We ran HSE06 (relaxed in HSE06) + transition-state theory with r2SCAN prefactors on an interstitial N2 molecule in a-InGaO with In:Ga = 1:2 (mean over sites beside voids) (remark: a learned potential made the glass; not checked against measurements; a lower hop is often missed; one hop doesn't show how mobile it is) and found that its log10 of the lowest-barrier hop's rate per second (charge 0, N2 moves to another place, at 100 °C) is -10.2, its log10 of the lowest-barrier hop's rate per second (charge 0, N2 moves to another place, at 250 °C) is -3.6 and its log10 of the lowest-barrier hop's rate per second (charge 0, N2 moves to another place, at 400 °C) is 0.1.
We ran DD-PBE0 + transition-state theory with r2SCAN prefactors on an O vacancy occupied by two H atoms in amorphous InGaZnO4 with a cooling rate of 270 K ps⁻¹ (averaged across sites) (remark: a learned potential made the glass; not checked against measurements; in r2SCAN it would probably ionise first at some sites; a larger cell would probably lower r2SCAN's barrier at some sites) and found that its log10 of the lowest-barrier hop's rate per second (charge 0, from two H on metals to H2, at 100 °C) is -8.6, its log10 of the lowest-barrier hop's rate per second (charge 0, from two H on metals to H2, at 250 °C) is -2.2 and its log10 of the lowest-barrier hop's rate per second (charge 0, from two H on metals to H2, at 400 °C) is 1.3.